| compound | case | functional | largest H–Ru–P bond angle [degrees] | narrowest P–Ru–P angle [degrees] | largest phosphorus–ruthenium–phosphorus bond angle [degrees] |
|---|---|---|---|---|---|
| gaseous RuH2(PF3)3 | name: dihydridotris(trifluorophosphine)ruthenium | ωB97X-D3(BJ) | 176 | 101 | 153 |